SiH3CH3 adsorbed on Ni/Si-terminated NiSi(111) precovered with 1.3 iPr-amd per nm², 1.54 nm² cell, iPr-amd: N,N'-diisopropylacetamidinate by optB88-vdW//rev-vdW-DF2 (remark: the same calculation in rev-vdW-DF2 missed its lab check on clean surfaces; an adsorbed state may be short-lived; the clean surface's cell may differ in width) -> ΔE_ads relative to the clean surface (positive = weaker adsorption) -0.16 eV